Computed values

solid C6H12BNO3 (SMILES C1C[N+]23CCO[B-]2(O1)OCC3), molecular crystal, space group Pca21, 4 formula units per primitive cell; rev-vdW-DF2 (remark: this method missed its lab check on differences between like compounds); zero-point energy change on sublimation -5.5 kJ/mol
H interstitial in the interfacial region of Al₂O₃ on In-terminated (001) InAs, 0.9 Å into the amorphous Al2O3 from interface 2, the lower cation-terminated (001) face of InAs against Al2O3, bonded to 1 O at charge +1, bonded to 1 Al at charge -1; HISS (remark: one site in one model; one charge is only metastable; includes a wider rearrangement of the stack; not converged with the cell's size; its depth differs with its charge; the same calculation in HSE06 missed its lab check); thermodynamic charge-state transition energy (+1/-1) from the valence band top of InAs 1.83 eV